formula & space group & theory & calculated minimum direct energy gap [eV] \\
\hline
NaLaZr2O6 & P4/mmm & LAK & 4.039 \\